Simulation summary

NiTi2O5 (C2/c) | r2SCAN+U | specific heat at constant volume at 298 K 0.633 kJ/(kg K)
orthorhombic dilead trioxide (Pb2O3) (Cmcm, No. 63) | r2SCAN+rVV10 | specific heat at constant volume at 298 K 0.232 kJ/(kg K)
monoclinic Ba3Al2S6 (C2/c, No. 15) | r2SCAN+rVV10 | specific heat at constant volume at 298 K 0.375 kJ/(kg K)
MgHfIrAl (F-43m) | r2SCAN meta-GGA | specific heat at constant volume at 298 K 0.215 kJ/(kg K)
B1 sodium iodide | r2SCAN+rVV10 | specific heat at constant volume at 298 K 0.326 kJ/(kg K)
monoclinic AgZnNi2F8 (C2/m, No. 12) | r2SCAN+U | specific heat at constant volume at 298 K 0.583 kJ/(kg K)
tetragonal BaYTe2F (P4/mmm, No. 123) | r2SCAN+rVV10 | specific heat at constant volume at 298 K 0.238 kJ/(kg K)
monoclinic Mg3BiSb (P2_1/m, No. 11) | r2SCAN+rVV10 | specific heat at constant volume at 298 K 0.292 kJ/(kg K)